Crystal, Space group, Case, Theory, Remark, Result
ruthenium monoaluminide, Pm-3m, Co at the Al position, RPBE, not checked against measurements; it's magnetic in only some functionals, "E_f − E_f,min for Co sites, Ru-rich limit bounded by zero native defect formation energy 0.00 eV; E_f − E_f,min for Co sites, Al-rich limit bounded by zero native defect formation energy 1.82 eV; formation energy relative to the most stable Co site, at the midpoint of the chemical potential range 0.78 eV"
amorphous In-Ga-Zn-O (In:Ga:Zn = 1:1:2), -, "O atom (bonded to 2 In and 2 Zn; 3.08 Å from the defect) at an O vacancy holding one H (charge +1; as H on metal; the missing O was bonded to 1 In and 2 Zn; nearest metals Zn at 1.8 Å, Zn at 1.9 Å, In at 2.8 Å, Zn at 2.8 Å and Zn at 3.3 Å)", DFT-r2SCAN, "not checked against measurements; a learned potential made the glass; without the cell's charged background, about 0.2 eV higher per unit of positive charge; with the core hole its sign may differ", "ΔEB(O 1s, initial state) with respect to the pristine-film O average -0.13 eV; initial-state contribution to the O 1s binding energy shift, referenced to the same atom with no defect present 0.03 eV"
H interstitial near the amorphous HfO2/amorphous InGaZnO4 interface, -, "host a-HfO2, depth from interface 2: 5.6 Å, bonded neighbors: 1 O at q = +1, 2 Hf at q = -1", DFT-r2SCAN, one site in one model; one charge is only metastable; the same calculation in HSE06 missed its lab check, "ε(+1/-1) − E_VBM, a-InGaZnO4 2.81 eV"
a-Al2O3/a-SiO2 interface with a nearby oxygen vacancy, -, "at a depth of 0.1 Å in amorphous SiO2 from interface 2, with 1 Al and 1 Si nearest neighbors", DFT-HSE06, one site in one model; this method missed its lab check, "isotropic HFCC (29Si) of the atom with the largest spin population, charge state +1 -1465.7 MHz"
amorphous In-Ga-Zn-O (In:Ga:Zn = 10:1:1), -, "In atom (bonded to 6 O; 3.91 Å from the defect) at interstitial H (charge -1; as a hydroxyl; nearest metals Zn at 2.5 Å, In at 2.6 Å, In at 2.7 Å, In at 3.4 Å and In at 3.6 Å)", DFT-r2SCAN, "not checked against measurements; a learned potential made the glass; it may ionize in a larger cell; metals trap two of the electrons, and in HSE06 such forms are almost never as stable as charge +1; includes a lasting rearrangement of the glass; without the cell's charged background, about 0.2 eV higher per unit of positive charge; with the core hole its sign may differ", "ΔEB(In 1s, initial state) with respect to the pristine-film In average -0.17 eV; initial-state contribution to the In 1s binding energy shift, referenced to the same atom with no defect present 0.03 eV"
monoclinic ZrO2, P21/c, "Ir on Zr's site, in its lowest form at each charge", DD-r2SCAN, not checked against measurements, "lowest eigenvalue of the elastic dipole tensor in charge state -1, with the Fermi level at the VBM (positive for lattice expansion) -7.6 eV; elastic dipole P_mid (intermediate eigenvalue, positive for outward expansion of the crystal), charge -1, EF = VBM 0.8 eV; P_max(q = -1, EF = E_VBM), largest eigenvalue of the elastic dipole tensor (positive = expansion) 6.3 eV"
isolated Mn⁰–As⁰ atom pair, -, "lowest potential curve found, separated-atom asymptote set to zero", scalar-relativistic PBE0, not checked against measurements, potential energy of interaction with the atoms 0.6 Å apart 729.8 eV; potential energy of interaction with the atoms 0.7 Å apart 440.1 eV; potential energy of interaction with the atoms 0.8 Å apart 271.3 eV; potential energy of interaction with the atoms 0.9 Å apart 167.7 eV; potential energy of interaction with the atoms 1 Å apart 104.4 eV; potential energy of interaction with the atoms 1.1 Å apart 65.83 eV
a free-standing (100) film of 6 cation layers cut from θ (C2/m) Al2O3, -, "indexed on a 11.8 × 2.9 × 5.6 Å cell, 2×1 cell, with 2 HCl taken up on each face per 33 Å² cell", one-shot HSE06 on r2SCAN+rVV10 orbitals and geometries, this method missed its lab check; some molecules are loosely bound and turn easily; sensitive to the arrangement of H; the k-mesh can miss a band edge, ionization energy from the bulk VBM averaged over both surfaces 9.85 eV